Calculated properties

Y2IrNi [P21/m], (010) surface, 4.1 Å film by HISS+SOC → workfunction 3.28 eV
RbPdF₆(112̄0) surface [R3̄m, no. 166], 11.6 Å film by HSE06 → workfunction 9.96 eV
FeN2 [Pnnm], (010) surface, 11.4 Å film by LDA → workfunction 4.23 eV
B20 PdGa(001) surface, 12.2 Å film by N12 → workfunction 4.16 eV
ZrAgAl, (001) thin film, about 11 Å thick (on the ordered crystal's own axes), with Au for the outermost Ag by GAM → workfunction 3.86 eV
Ca₆AuSb₂, (101̄0) thin film, about 14 Å thick (on the ordered crystal's own axes), with Ba for the outermost Ca by v2-sregTM → workfunction 1.97 eV
TaW₂S₃Se₃ [Cm, no. 8], freestanding sheet, 1 layer by LDA (remark: doubtful) → workfunction 5.42 eV
ZrAu₂(100) surface [I4/mmm, no. 139], 5.3 Å film by r²SCAN → workfunction 4.22 eV
YPdZn(101̄0) surface [P6̄2m, no. 189], 6.2 Å film by WC → workfunction 2.72 eV
Nb₂W₆Mo₃(110) surface [C2/m, no. 12], 13.2 Å film by r²SCAN → workfunction 4.36 eV
BaCoSi₂(100) surface [Pmmn, no. 59], 3.9 Å film by HSE06 → workfunction 2.27 eV
TiRh₂Si(100) surface [I4/mmm, no. 139], 5.9 Å film by r²SCAN → workfunction 4.30 eV